{"formula": "Sr6ScCr(BO3)6", "sg": "R-3", "xc": "HSE06", "calculated lowest direct bandgap [eV]": 5.44}
{"formula": "Mg2TaVO6 (magnesium tantalum vanadium oxide)", "sg": "P21/m", "xc": "HSE06", "calculated lowest direct bandgap [eV]": 2.92, "calculated E_g (with SOC) [eV]": 2.88}